At the LAK on r2SCAN geometries level, Si3Ge (P-4m2) with As on 1.04% of the Si sites (3.8×10²⁰ cm⁻³) (ordered alloy, periodic array of neutral dopants, site beside 2 Si and 2 Ge, at the undoped r2SCAN lattice, site symmetry mm2, no spin-orbit coupling) (remark: not checked against measurements; another form is close in energy, and other methods may prefer it) shows a number of free electrons per dopant of 1.
According to DFT-r2SCAN, ZnO (P63mc) with P on 1.39% of the Zn sites (5.9×10²⁰ cm⁻³) (periodic array of neutral dopants, at the undoped r2SCAN lattice, site symmetry 3m, no spin-orbit coupling) (remark: not checked against measurements) has a number of free electrons per dopant of 3.
At the HSE06 on r2SCAN geometries level, rhenium-doped R3m InGaZnO4 with a dopant concentration of 1.4×10²¹ cm⁻³ (11.1% of the indium sites) (Ga and Zn ordered into separate layers, periodic impurities in the neutral charge state, lattice vectors from r2SCAN before doping, SOC off) (remark: not checked against measurements; one dopant per cell can't show mixed charge states) shows a number of free electrons per dopant of 1.
At the LAK on r2SCAN geometries level, heavily doped BP (F-43m) with 1.56% substitution of P by Se ([Se] = 6.7×10²⁰ cm⁻³) (periodic neutral impurities, r2SCAN lattice of the undoped host, spin-orbit coupling neglected) (remark: not checked against measurements) shows a number of free electrons per dopant of 1.
According to HSE06 on r2SCAN geometries, Br-substituted In2O3 (Ia-3, 4.17% of the O sublattice, dopant concentration 1.9×10²¹ cm⁻³) (periodic neutral impurities, r2SCAN lattice of the undoped host, spin-orbit coupling neglected) (remark: not checked against measurements) has a number of free electrons per dopant of 1 and a theoretical band gap of the undoped host of 2.587 eV.
According to TASK on r2SCAN geometries, rhombohedral (R3m) InGaZnO4 in which 6.25% of the Zn is replaced by B ([B] = 7.7×10²⁰ cm⁻³) (crystalline, Ga and Zn in distinct layers, ordered neutral dopants, lattice constants fixed at pristine r2SCAN values, dopant site symmetry m, SOC neglected) (remark: not checked against measurements; another form is close in energy, and other methods may prefer it) has a number of free electrons per dopant of 1.
At the TASK on r2SCAN+rVV10 geometries level, γ-InSe (R3m) with Cl on 3.12% of the Se sites (5.3×10²⁰ cm⁻³) (bulk layered crystal, periodic array of neutral dopants, site beside 3 In (in its layer's upper half, along z), at the undoped r2SCAN+rVV10 lattice, no spin-orbit coupling) (remark: not checked against measurements) shows a number of free electrons per dopant of 1.
At the HSE06 on r2SCAN geometries level, cubic ZnS (F-43m) with a 3.12% Al fraction on the Zn sublattice (8.0×10²⁰ cm⁻³) (periodic neutral impurities, r2SCAN lattice of the undoped host, spin-orbit coupling neglected) (remark: not checked against measurements) shows a number of free electrons per dopant of 1 and a theoretical band gap of the undoped host of 3.357 eV.
At the DFT-r2SCAN level, InAlP2 (P-4m2) containing 1.4×10²¹ Si atoms/cm³ in place of 12.5% of the In atoms (ordered alloy, neutral dopants in a periodic supercell, undoped r2SCAN lattice parameters, without SOC) (remark: not checked against measurements) shows a number of free electrons per dopant of 1.
According to LAK on r2SCAN geometries, InGaZnO4 (R3m) with H on 1% of the O sites (4.9×10²⁰ cm⁻³) (crystal with Ga and Zn in separate layers, periodic array of neutral dopants, site beside 1 Ga and 3 Zn, at the undoped r2SCAN lattice, no spin-orbit coupling) (remark: not checked against measurements) has a number of free electrons per dopant of 1.
According to DFT-r2SCAN, InN (P63mc) with Ge on 2.78% of the In sites (8.9×10²⁰ cm⁻³) (periodic array of neutral dopants, at the undoped r2SCAN lattice, no spin-orbit coupling) (remark: not checked against measurements) has a number of free electrons per dopant of 1.
At the LAK on r2SCAN geometries level, Pmc21 MgZnO2 doped with 1.3×10^21 cm^-3 Sb on Zn sites (6.25% substitution) (long-range-ordered alloy, q = 0 dopant with periodic images, r2SCAN lattice of the undoped host, site point group m, no SOC) (remark: not checked against measurements; another form is close in energy, and other methods may prefer it; one dopant per cell can't show mixed charge states) shows a number of free electrons per dopant of 1.
According to HSE06 on r2SCAN geometries, Si-doped α-Ga2O3 (R-3c) with 3.12% of the Ga sites substituted (1.3×10²¹ cm⁻³) (periodic neutral impurities, r2SCAN lattice of the undoped host, spin-orbit coupling neglected) (remark: not checked against measurements) has a number of free electrons per dopant of 1 and a theoretical band gap of the undoped host of 4.616 eV.
At the LAK on r2SCAN geometries level, heavily sulfur-doped BP (F-43m, 2.7×10²¹ dopant atoms/cm³ on 6.25% of the phosphorus sites) (periodic neutral impurities, r2SCAN lattice of the undoped host, spin-orbit coupling neglected) (remark: not checked against measurements) shows a number of free electrons per dopant of 1.
According to DFT-r2SCAN, rutile GeO2 (P42/mnm) with Sb on 6.25% of the Ge sites (2.2×10²¹ cm⁻³) (periodic array of neutral dopants, at the undoped r2SCAN lattice, no spin-orbit coupling) (remark: not checked against measurements) has a number of free electrons per dopant of 1.
According to TASK on r2SCAN geometries, heavily chlorine-doped ZnSe (F-43m, 1.4×10²¹ dopant atoms/cm³ on 6.25% of the selenium sites) (periodic neutral impurities, r2SCAN lattice of the undoped host, spin-orbit coupling neglected) (remark: not checked against measurements) has a number of free electrons per dopant of 1.
According to TASK on r2SCAN geometries, heavily doped BP (F-43m) with 1.56% substitution of B by Ge ([Ge] = 6.7×10²⁰ cm⁻³) (periodic neutral impurities, r2SCAN lattice of the undoped host, spin-orbit coupling neglected) (remark: not checked against measurements) has a number of free electrons per dopant of 1.
At the DFT-r2SCAN level, Zn2SnO4 (P4122) with Sb on 6.25% of the Zn sites (1.5×10²¹ cm⁻³) (periodic array of neutral dopants, site beside 4 O, at the undoped r2SCAN lattice, site symmetry 2, no spin-orbit coupling) (remark: not checked against measurements; one dopant per cell can't show mixed charge states) shows a number of free electrons per dopant of 1.
According to DFT-r2SCAN, ZnO (P63mc) with Bi on 2.78% of the Zn sites (1.2×10²¹ cm⁻³) (periodic array of neutral dopants, at the undoped r2SCAN lattice, no spin-orbit coupling) (remark: not checked against measurements; one dopant per cell can't show mixed charge states) has a number of free electrons per dopant of 1.